Within r2SCAN+rVV10, hexagonal Mg(0001)/bixbyite Gd₂O₃(110) is found to have a shortest distance across the interface of 1.96 Å and a potential step due to the interface dipole of 2.33 eV.

cubic Ir(111)/rhombohedral InBO₃(101̄1) was studied in r2SCAN+rVV10, where its shortest distance across the interface equals 2.10 Å and its potential step due to the interface dipole equals 0.795 eV.

Within r2SCAN+rVV10, hexagonal YSi₂(101̄0)/β-TeO₃(123̄2) is found to have a shortest distance across the interface of 1.61 Å and a potential step due to the interface dipole of -1.95 eV.

Within r2SCAN+rVV10, Fm-3m Cu(110) on P-4m2 InGaAs2(100) [zincblende (110)] is found to have a shortest distance across the interface of 2.31 Å and a potential step due to the interface dipole of 0.0331 eV.

B2 NdZn(110)/cubic CdS(110) was studied in r2SCAN+rVV10, where its shortest distance across the interface equals 2.54 Å and its potential step due to the interface dipole equals -0.996 eV.

Within r2SCAN+rVV10, rhombohedral MgB₉N(101̄1)/SiO₂(110) [I4̄2d] is found to have a shortest distance across the interface of 1.45 Å.

Within r2SCAN+rVV10, body-centered cubic Nb(110)/cubic C(100), fit 3 is found to have a shortest distance across the interface of 2.10 Å and a potential step due to the interface dipole of -0.564 eV.

tetragonal TiAl₃(101)/half-Heusler NbFeSb(110), fit 2 was studied in r2SCAN+rVV10, where its shortest distance across the interface equals 2.35 Å and its potential step due to the interface dipole equals 0.449 eV.